Simulation summary

Mo2SbO6 (P42/mnm)
functional: r2SCAN+U
largest atomic magnetic moment: 1.68 μB
magnetization: 0.00 T
energy change from FM to the most stable non-FM ordering: -39 meV per magnetic atom

HgNb2O6 (Pbcn)
functional: hybrid DFT (HSE06)
K_HSE06: 60 GPa
shear modulus (HSE06): 31 GPa
modulus of elasticity (HSE06): 80 GPa